Computed values

compound; space group; case; functional; remark; avg. 1NN radial relaxation around the defect (+ outward, − inward) [Å]; maximum change in position of a host atom [Å]
LaRuGe; P4/nmm, No. 129; V_{Ru}^{×}, periodic cell with 24 atoms; r2SCAN; -; -0.059; 0.094
CsAuZnSe2; C2/m, No. 12; V_{Cs}^{×}, periodic cell with 30 atoms; r2SCAN; -; 0.003; 0.288
AlSeO4F; P-1, No. 2; Al_{Se}^{×}, periodic cell with 28 atoms; r2SCAN; -; 0.069; 0.255
HfZr3Zn8; P3m1; neutral Zr vacancy (next to 3 Hf, 12 Zn and 1 Zr), 36-atom cell; r2SCAN; -; -0.023; 0.261
Y8Si3Te3Se; R-3m, No. 166; V_{Y}^{×} (6-fold site), periodic cell with 30 atoms; r2SCAN; -; -0.059; 0.130
Sc4Al3N7; Cm, No. 8; V_{Sc}^{×} (site 1 of 4), periodic cell with 42 atoms; r2SCAN; -; 0.128; 0.196
CsBeBr3; R3m, No. 160; V_{Cs}^{×}, periodic cell with 35 atoms; PBEsol; -; 0.069; 0.189
SrCr2As2; I4/mmm, No. 139; V_{Sr}^{×}, periodic cell with 25 atoms; r2SCAN; not the ground state; 0.037; 0.144